First-principles data

At the AM05 level, Ag1 Li1 O4 Sr2 (space group #123) shows a bulk modulus of 92 GPa.

According to PET-MAD-S 1.6 (machine-learned potential), Cs1 F6 Ta1 (space group #225) has a bulk modulus of 14 GPa.

At the PET-OMat-S (machine-learned potential) level, C1 N2 Nb2 V1 (space group #38) shows a bulk modulus of 304 GPa.

At the PBEsol level, Al1 As1 C2 Ta4 (space group #187) shows a bulk modulus of 214 GPa.

At the HSE06 level, As2 Pd1 Pt2 (space group #166) shows a bulk modulus of 152 GPa.

At the PBEsol level, TiRuPtAl (space group P4mm) shows a bulk modulus of 218 GPa.

According to r2SCAN, K4Pt2S2TeSe (space group Cm) has a bulk modulus of 33 GPa.

According to SevenNet-l3i5 (machine-learned potential), ZrTi2CuO (space group I4/mcm) has a bulk modulus of 148 GPa.

At the PBEsol level, Au1 Cs1 P1 Rb1 (space group #11) shows a bulk modulus of 20 GPa.

At the PBEsol level, Al2 Au2 S1 Se3 (space group #5) shows a bulk modulus of 40 GPa.

At the PET-MAD-S 1.6 (machine-learned potential) level, C1 Hf3 Mg1 (space group #221) shows a bulk modulus of 121 GPa.

At the PBEsol level, Ga1 Ni4 Sc1 (space group #65) shows a bulk modulus of 170 GPa.

According to PBEsol, MgO (space group P42/mnm) has a bulk modulus of 114 GPa. When MgO (periclase, Fm-3m) is measured, the bulk modulus is 162 GPa (298 K).

According to PET-MAD-S 1.6 (machine-learned potential), Nb1 Ru1 V1 (space group #107) has a bulk modulus of 193 GPa.

At the PET-OMat-S (machine-learned potential) level, ordered Y2In0.5Al0.5 (space group #187) shows a bulk modulus of 53 GPa.

At the PBEsol level, Mo3 Ni1 Rh2 (space group #187) shows a bulk modulus of 276 GPa.

At the MACE-MPA-0 (machine-learned potential) level, N5 Ta1 W4 (space group #38) shows a bulk modulus of 478 GPa.

At the PBEsol level, Ba1 Bi2 In2 S10 Sr3 (space group #8) shows a bulk modulus of 46 GPa.

According to LDA, Ag1 Cs1 Te1 (space group #187) has a bulk modulus of 34 GPa.

At the rVV10 level, Mo2SSe2Te (space group Pm) shows a bulk modulus of 47 GPa.

According to PET-OMat-S (machine-learned potential), Ga1 Ni1 Ru1 Sc1 (space group #216) has a bulk modulus of 153 GPa.

At the r2SCAN level, In1 N3 Sc2 (space group #10) shows a bulk modulus of 203 GPa.

According to HISS+SOC, I6 Li1 Na1 Sn2 (space group #146) has a bulk modulus of 8 GPa.

At the SevenNet-0 (machine-learned potential) level, Mg1 O1 Sr3 (space group #221) shows a bulk modulus of 36 GPa.